Calculated properties

With GLLB-SC, we obtain for Sn3SiO8 in Cmmm (+3% biaxial strain in the (100) plane, other dimensions held) a mean electron effective mass of 0.24 m_e.
With DFT-LDA, we obtain for monoclinic Na6SiWO8 in P2 ((100) plane strained biaxially by +0.5%) a mean electron effective mass of 3.34 m_e.
Calculations on rhombohedral CdInAlO4 in R3m ((0001) plane strained biaxially by -0.75%) with DFT (PBEsol) yield a mean electron effective mass of 0.22 m_e.
With r2SCAN meta-GGA, we obtain for SnGeSi2S8 in P3 a mean electron effective mass of 0.33 m_e.
Calculations on monoclinic Mg2SnSiP4 in C2 with DFT (PBE) yield a mean electron effective mass of 0.37 m_e.
Calculations on rhombohedral Mg3AlGaO6 in R3m with DFT (PBEsol) yield a mean electron effective mass of 0.33 m_e.
Calculations on rhombohedral Cu2Cd3P10 in R3m (-1% [1-100] uniaxial strain) with DFT (PBEsol) (remark: doubtful) yield a mean electron effective mass of 0.23 m_e.
Calculations on rhombohedral Mg2CdZn5Se8 in R3m ((0001) plane strained biaxially by -3%) with DFT (PBE) yield a mean electron effective mass of 0.11 m_e.
With rev-vdW-DF2, we obtain for monoclinic SnGe3Se2S2 in Pm ((001) plane strained biaxially by +1.5%) (remark: doubtful) a mean electron effective mass of 0.54 m_e.
With DFT-LDA, we obtain for vacancy-ordered double perovskite Cs2PtCl6 in Fm-3m (+1% uniaxial strain along [111], other dimensions held) a mean electron effective mass of 0.80 m_e.
With PBE+D4, we obtain for K5AgS3 in P-62m a mean electron effective mass of 0.32 m_e.
Calculations on monoclinic Sc5AlN6 in C2/m with r2SCAN meta-GGA yield a mean electron effective mass of 0.26 m_e.
With DFT-LDA, we obtain for orthorhombic ordered W0.25Mo0.75Te2 in Imm2 (uniaxial ε_[001] = +1.5%, ε_⊥ = 0) (remark: doubtful) a mean electron effective mass of 0.86 m_e.
With DFT (PBEsol), we obtain for TiGe2O6 in C2 a mean electron effective mass of 1.30 m_e.
With r2SCAN meta-GGA, we obtain for tetragonal barium titanate in P4mm ((110) plane strained biaxially by -2.4%) a mean electron effective mass of 0.64 m_e. When unstrained BaTiO3 (P4mm) is measured, the electron mass is 6.5 m_e.
Calculations on polar orthorhombic zirconia ((001) plane strained biaxially by -1%) with r2SCAN+rVV10 (remark: doubtful) yield a mean electron effective mass of 1.24 m_e.
Calculations on a two-dimensional structure of SrBi2O4 with DFT (PBE) yield a mean electron effective mass of 0.79 m_e.
With GFN1-xTB (tight binding), we obtain for monoclinic ordered Ge0.3Si0.7 in Cm ((100) plane strained biaxially by +1%) (remark: doubtful) a mean electron effective mass of 0.33 m_e.
Calculations on a sheet of Ga4SeS3 (+1.6% uniaxial strain in its plane, at right angles to a shortest lattice vector) with DFT (PBEsol) yield a mean electron effective mass of 0.19 m_e.
Calculations on HgZn4S3Se2 in R3m with LAK yield a mean electron effective mass of 0.19 m_e.
With DFT-LDA, we obtain for BaCaHf2O6 in I4mm a mean electron effective mass of 0.56 m_e.
With DFT (PBE), we obtain for tetragonal ordered Hf0.5Zr0.5O2 in P-4m2 (+2% [110] uniaxial strain) a mean electron effective mass of 0.85 m_e.
With AM05, we obtain for Ca3PCl3 perovskite (constrained to the Ca3AsCl3 lattice) a mean electron effective mass of 0.45 m_e.
Calculations on orthorhombic Mg2SnTiO6 in Pmm2 with DFT (PBE) yield a mean electron effective mass of 0.49 m_e.